Calculations on Bi2Ge2O7 (Fd-3m, no. 227) with PBE yield a mass density of 8.231 g/cm3, a mean distance to the closest neighbouring atom of 2.037 angstrom, an a of 10.29 angstrom and an average distance d_avg from Ge to the 6 nearest atoms of 1.965 angstrom.
Calculations on HfTi2ZrS8 (P2/m, no. 10) with LDA yield a heat of formation of -1.69 eV/atom.